Simulation summary

Au on Se's site in free-standing monolayer 2H-WSe2 was studied in r²SCAN+rVV10 (remark: not checked against measurements), where its formation energy when neutral (from fcc Au and solid Se) equals 3.52 eV.
Within r²SCAN+rVV10, an adatom of Ti on the Se face on free-standing monolayer MoSSe (Janus 2H) (remark: the same atoms are lower as another defect; not checked against measurements) is found to have a formation energy when neutral (from hcp Ti) of 3.04 eV.
O2 occupying one Se site in an unsupported 1T-phase SnSe2 monolayer was studied in rev-vdW-DF2 (remark: not checked against measurements), where its formation energy when neutral (from O2 gas and solid Se) equals -2.62 eV.
Ti on Mo's site beside O on S's site in free-standing monolayer 2H-MoS2 was studied in rev-vdW-DF2 (remark: not checked against measurements), where its formation energy when neutral (from hcp Ti, O2 gas, bcc Mo and α-S) equals -1.88 eV.